{"formula": "CsAgPu2S4", "sg": "Cmcm, orthorhombic", "xc": "r²SCAN+rVV10", "site moments (Pu) [μB]": 4.75}
{"formula": "KTlTcBr6", "sg": "P-31c, trigonal", "xc": "r²SCAN+rVV10", "magnetic moment [μB/atom]": 0.00}